Calculated properties

DD-PBE0 on HSE06 geometries run on 4H-SiC in P63mc, No. 186, Cl substitutional on C adjacent to a Ti substitutional on Si, 4H polytype, charge 0, spin 1/2, on the quasi-cubic site of C and the quasi-cubic site of Si, about Cs symmetry, nucleus: Si with 3 C at 1.82 to 1.84 Å and 1 Cl at 2.24 Å, 3.84 Å from the atom with the most spin, mean of 2 alike (remark: the ground state is unsure; the isotropic part lacks core polarization) finished: isotropic ²⁹Si hyperfine coupling a = -14.0 MHz, axial ²⁹Si hyperfine coupling b (A∥ = a + 2b) = -1.37 MHz
HSE06 hybrid DFT run on Si, substitutional In adjacent to interstitial Cr, charge +1, spin 2, about Cs symmetry, nucleus: Si with 4 Si at 2.33 to 2.41 Å and 1 Cr at 2.56 Å, 2.56 Å from the atom with the most spin (remark: the isotropic part lacks core polarization) finished: isotropic ²⁹Si hyperfine coupling a = 8.31 MHz, axial ²⁹Si hyperfine coupling b (A∥ = a + 2b) = 0.68 MHz